| Crystal | Space group | System | Method | Remark | Result |
|---|---|---|---|---|---|
| wurtzite AlN | #186 | substitutional magnesium impurity at the aluminum site paired with a vacant nitrogen site, charge +2, atom: N with 3 Al at 1.83 to 1.88 Å and 1 Mg at 1.98 Å, 2.0 Å from the defect | PBEsol ΔSCF on r²SCAN geometries | such values missed their lab check | E$_B$(N 1s) − E$_B$(N 1s, perfect crystal) 0.33 eV |
| bare m-HfO$_2$($\bar{1}$11) surface | - | N atom (in C2H6N; bonded to 2 C, and to 2 Hf of the surface) of the adsorbed product of the step SiMe3(NMe2) → SiMe3* + NMe2*, surface concentration Γ = 0.76 nm⁻² | HSE06 ΔSCF on r²SCAN+rVV10 geometries | not checked against measurements; the product may have lower forms | E$_B$(N 1s) − E$_B$(N 1s of N bonded to 2 C and one Si in SiMe3(NMe2) gas) -0.84 eV |
| Ru(0001) (clean surface) | - | N atom (bonded to 2 N, and to Ru of the surface) of intact adsorbed benzotriazole, surface concentration Γ = 0.99 nm⁻² | RPBE ΔSCF on r²SCAN+rVV10 geometries | not checked against measurements | core-level N 1s binding-energy shift (relative to N bonded to 2 N in gaseous benzotriazole, after adding the adsorbate-free surface's work function) -1.91 eV |
| β-Si$_3$N$_4$(0001) surface with 6.0 NH$_2$ and 6.0 NH groups per nm² | - | N atom (in F4H2MoN; bonded to 2 H and Mo) of the adsorbed product of the step N-MoF5* + NH3 → N-MoF4(NH2)* + HF (earlier: MoF6 binds at N-H and loses F as HF), surface concentration Γ = 0.67 nm⁻² | HSE06 ΔSCF on r²SCAN+rVV10 geometries | not checked against measurements; the product may have lower forms; less sure, as electrons probably drifted into a level that the hole pulls down | N 1s core-level shift with respect to N bound to 3 H atoms in gaseous NH$_3$ -3.52 eV |
| (101) surface of α-cristobalite SiO$_2$ with a single-silanol density of 4.9 nm⁻² | - | N atom (in C6H19HfN4; bonded to 2 C and Hf; one of 2 alike) of the adsorbed product of the step O-Hf(NEtMe)3* + N2H4 → O-Hf(NEtMe)2(NHNH2)* + HNEtMe (earlier: Hf(NEtMe)4 binds at O-H and loses NEtMe as HNEtMe), surface concentration Γ = 0.61 nm⁻² | HSE06 ΔSCF on r²SCAN+rVV10 geometries | not checked against measurements; the product may have lower forms | nitrogen 1s core-level shift (CLS) from the N site with 2 C and one Hf as nearest neighbours in an isolated Hf(NEtMe)4 molecule 0.23 eV |
| distorted cubic TaN(100) without adsorbates | - | N atom (in C6H15NSi; bonded to 2 C and Si, and to Ta of the surface) of reacted SiH3(NiPr2) (split into C6H16NSi (on N and Ta) and H (on Ta)), surface concentration Γ = 0.65 nm⁻² | RPBE ΔSCF on r²SCAN+rVV10 geometries | not checked against measurements; the thin slab distorts; the surface is metastable, as it has a lower form; the slab is probably too thin, so it may be 0.4 eV off; other products may be lower | ΔBE(N 1s) vs. N bonded to 2 C and Si in SiH$_3$(NiPr$_2$)(g) (adsorbate-free surface work function added) -1.31 eV |
| Si3N4 on the polar faces of Al0.25Ga0.75N | - | N atom (bonded to 1 N at 1.61 Å and 3 Si at 1.74 to 1.99 Å; 1.6 Å from the defect's centre; 4.7 Å into the amorphous Si3N4 from the interface at the metal face (0001) of Al0.25Ga0.75N) at an N dangling bond (backed by two Si) (charge +1; 3.5 Å into the amorphous Si3N4 from the interface at the metal face (0001) of Al0.25Ga0.75N) in a stack | r²SCAN ΔSCF on HSE06 geometries | atoms' shifts narrowly missed their lab check; one small model of the interface | change in the same atom's N 1s binding energy on introducing the defect 2.73 eV |
| bare CoSi2(111), ending in a Si-Co-Si trilayer | - | N atom (in C4H12NSi; bonded to 2 C and Si, and to Si of the surface) of reacted SiH3(NEt2) (split into C4H12NSi (on Co and Si) and H (on Co and Si)), coverage 0.91 per nm² | r²SCAN ΔSCF on r²SCAN+rVV10 geometries | not checked against measurements; other products may be lower | core-level N 1s binding-energy shift (relative to N bonded to 2 C and Si in gaseous SiH3(NEt2), after adding the adsorbate-free surface's work function) 0.40 eV; initial-state part of the N 1s shift (relative to N bonded to 2 C and Si in gaseous SiH3(NEt2), after adding the adsorbate-free surface's work function) 3.08 eV; final-state (screening) part of the N 1s shift (relative to N bonded to 2 C and Si in gaseous SiH3(NEt2), after adding the adsorbate-free surface's work function) -2.68 eV |
| ZnGaInO$_4$ | #10 | substitutional nitrogen impurity at the oxygen site paired with a vacant oxygen site, Ga and Zn ordered in rows, charge -1, on the O site with 2 Ga at 1.88 to 2.15 Å and 2 Zn at 1.97 Å and the O site with 2 Ga at 1.90 Å and 2 Zn at 1.99 to 2.34 Å, atom: N with 2 Ga at 1.86 to 1.90 Å and 2 Zn at 1.95 to 2.03 Å, part of the defect | PBEsol ΔSCF on r²SCAN geometries | such values missed their lab check | N 1s XPS chemical shift vs. N on the O site (q = -1) 0.33 eV |
| SiO$_2$ with an underlying Si$_3$N$_4$ layer | - | N atom (bonded to 1 H at 1.01 Å and 2 Si at 1.67 to 1.68 Å; 6.7 Å into the amorphous Si3N4 from the interface) in a stack | PBEsol ΔSCF on HSE06 geometries | atoms' shifts narrowly missed their lab check; one small model of the interface | N 1s XPS peak shift towards higher binding energy from the average position inside the amorphous Si$_3$N$_4$ -0.04 eV; N 1s XPS shift (initial-state part, referenced to the average peak position inside the amorphous Si$_3$N$_4$ film) -0.51 eV; final-state contribution to the N 1s core-level shift relative to the mean line inside the amorphous Si$_3$N$_4$ 0.47 eV |
| Cu(100) (clean surface) | - | N atom (in C2H6N; bonded to 2 C, and to 2 Cu of the surface) of the adsorbed product of the step SiMe3(NMe2) → SiMe3* + NMe2*, surface concentration Γ = 0.99 nm⁻² | r²SCAN ΔSCF on r²SCAN+rVV10 geometries | not checked against measurements; the product may have lower forms | N 1s BE shift from N attached to 2 C and one Si in TMSDMA vapor, after addition of the adsorbate-free substrate's work function -1.42 eV; initial-state N 1s CLS (ref.: N bonded to 2 C and Si in gas-phase DMATMS, work function Φ of the adsorbate-free surface added) 1.63 eV; core-hole screening contribution to the N 1s BE shift with respect to N bonded to 2 C and one Si in the free Me3SiNMe2 molecule, with the pre-adsorption work function added -3.05 eV |
| bare Si(100), with buckled dimers (p(2×2)) | - | N atom (bonded to 2 C and Ta, and to Si of the surface; N-C 1.48 Å, N-Ta 2.47 Å, N-surface Si 1.89 Å) of intact adsorbed Ta(NMe2)5, coverage 0.85 per nm² | HSE06 ΔSCF on r²SCAN+rVV10 geometries | not checked against measurements; partly dissociated, with a bond stretched by over 18%; at best metastable, as a reacted form is lower | core-level N 1s binding-energy shift (relative to N bonded to 2 C and Ta in gaseous Ta(NMe2)5, 1.44, 1.45 and 2.03 Å from its heavy neighbours) 2.00 eV |
| amorphous Al$_2$O$_3$ surface at a coverage of 7.2 OH per nm² | - | N atom (bonded to 2 C and Si, and to Al of the surface) of intact adsorbed SiMe3(NMe2), surface concentration Γ = 0.90 nm⁻² | PBEsol ΔSCF on r²SCAN+rVV10 geometries | not checked against measurements; one small patch, and a learned potential made the glass; the surface is metastable, as it has a lower form | E$_B$(N 1s) − E$_B$(N 1s of N bonded to 2 C and one Si in SiMe3(NMe2) gas) 1.08 eV |
| 4H-SiC | P63mc | N on C's site next to P on C's site, 4H polytype, charge 0, on the C site with 4 Si at 1.89 Å and the C site with 4 Si at 1.88 to 1.90 Å, atom: N with 4 Si at 1.82 to 1.97 Å, part of the defect | r²SCAN ΔSCF | such values missed their lab check | N 1s XPS chemical shift vs. N on the C site (q = +1) -1.37 eV; initial-state contribution to the N 1s core-level shift relative to substitutional N on the C site in charge state +1 -1.14 eV; final-state component of the N 1s CLS (vs. N_C with q = +1) -0.23 eV |
| Si4O5N2 on Si(001) | - | N atom (bonded to 3 Si at 1.69 to 1.78 Å; 0.6 Å into the Si from the interface) in a stack | r²SCAN ΔSCF on HSE06 geometries | atoms' shifts narrowly missed their lab check; one small model of the interface; includes this model's interface dipole | N 1s XPS peak shift towards higher binding energy from the average position inside the amorphous Si$_4$O$_5$N$_2$ -0.91 eV |
| wurtzite GaN | - | substitutional oxygen impurity at the nitrogen site paired with an interstitial hydrogen atom, charge 0, atom: N with 4 Ga at 1.92 to 1.96 Å, 2.4 Å from the defect | r²SCAN ΔSCF | such values missed their lab check | E$_B$(N 1s) − E$_B$(N 1s, perfect crystal) -0.28 eV; initial-state N 1s binding-energy shift with respect to the pristine crystal -0.26 eV; final-state term of the N 1s CLS (referenced to the defect-free bulk) -0.02 eV |
| baddeleyite (ZrO$_2$) | - | substitutional nitrogen impurity at the oxygen site paired with a substitutional silicon impurity at the zirconium site, charge -1, on the O site with 4 Zr at 2.15 to 2.27 Å, atom: N with 1 Si at 1.75 Å and 3 Zr at 2.25 to 2.34 Å, part of the defect | HSE06 ΔSCF on r²SCAN geometries | such values missed their lab check | N 1s XPS chemical shift vs. N on the O site (q = -1) 0.60 eV |
| clean (110) surface of RuAl | - | N atom (in C4H12N2Si; bonded to 2 C and Si) of reacted SiH2(NMe2)2 (split into C4H12N2Si (on Al and Ru) and 2 × H (on Ru)), surface concentration Γ = 1.00 nm⁻² | PBEsol ΔSCF on r²SCAN+rVV10 geometries | not checked against measurements; other products may be lower | core-level N 1s binding-energy shift (relative to N bonded to 2 C and Si in gaseous SiH2(NMe2)2, after adding the adsorbate-free surface's work function) -1.00 eV |